Computed values

Pb6S2Se3Te in Pm
functional: GW (G0W0@r2SCAN)
computed widest band gap in the vicinity of the Fermi level: 0.644 eV
computed HOMO-LUMO energy gap ΔE$_{HL}$: 0.644 eV

Zn$_{4}$SSe$_{2}$Te in Amm2, In$_\text{Zn}$ center (next to 2 Se and 2 Te), sublattice concentration 1/16
functional: PBEsol
computed widest band gap in the vicinity of the Fermi level: 0.543 eV
computed HOMO-LUMO energy gap ΔE$_{HL}$: 0.000 eV

Al$_{6}$P$_{3}$As$_{2}$Sb in Cm, neutral As$_\text{P}$ center (site 1 of 3), supercell size: 36 atoms
functional: r²SCAN
computed widest band gap in the vicinity of the Fermi level: 1.172 eV
computed HOMO-LUMO energy gap ΔE$_{HL}$: 1.172 eV

Sc$_{2}$ZnO$_{4}$ in R3m, S$_\text{O}$ center (site 2 of 4), sublattice concentration 1/16
functional: HSE06
computed widest band gap in the vicinity of the Fermi level: 4.185 eV
computed HOMO-LUMO energy gap ΔE$_{HL}$: 4.185 eV